Computed values

With an optimally tuned hybrid, we obtain for LiAl(CN₂)₂ in Pbcn a calculated band gap E_g of 6.14 eV.
Calculations on Ag₃VS₄ in P4₂/n with HSE06 hybrid DFT yield a calculated band gap E_g of 1.26 eV.
With r2SCAN meta-GGA, we obtain for Li₇Ge₂AsO₁₀ in C2/m a calculated band gap E_g of 4.33 eV.
With HSE06 hybrid DFT, we obtain for Tl₂PtF₆ in P3̄m1 a calculated band gap E_g of 3.92 eV.